DFT results

Br5 Mg2 P1 Zn2 (space group P21/m, No. 11) was studied in r²SCAN, where its heat of formation equals -1.21 eV/atom.

Within r²SCAN, Ga4 Zr1 (space group P4/mmm, No. 123) is found to have a heat of formation of -0.38 eV/atom.

Within r²SCAN, Gd1 O28 Si8 Y7 (space group P1, No. 1) is found to have a G of 66 GPa and a Young's modulus of 167 GPa.

Within r²SCAN, Rh1 Sm4 Sn4 (space group Pnma, No. 62) is found to have a bulk elastic modulus of 69 GPa.

Ba1 Mn1 O8 P2 (space group C2/m, No. 12) was studied in r²SCAN+U, where its calculated direct band gap equals 2.21 eV.

SnMoO4 (space group Pnma) was studied in r²SCAN, where its heat of formation equals -1.85 eV/atom.

Within HSE06, B7 Ga24 N32 Nb1 (space group P1, No. 1) is found to have a calculated E_gap with SO coupling of 1.33 eV and an energy above the lowest-energy combination of other phases of 237 meV atom⁻¹.

zircon-type LuVO4 was studied in r²SCAN (on a learned potential's structures, which DFT didn't relax again where its forces were small, with any size correction from that potential's own relaxations), where its copper interstitial migration energy along the most favorable pathway equals 0.12 eV.